HSE06 gives Pb2ZnMnO6 (space group R3) a cell volume per atom of 12.6 Å³/atom.

G0W0 with spin-orbit coupling gives ZnIn2GeN4 (space group I-42m) a calculated energy gap of 1.52 eV.

HSE06 predicts that RbCO2N6 (space group P-1) has a calculated lowest direct bandgap of 4.34 eV and a calculated band gap with SOC of 4.34 eV.

r²SCAN gives the Au3Sn (211) surface (space group I4/mmm) a work function Φ of 4.59 eV.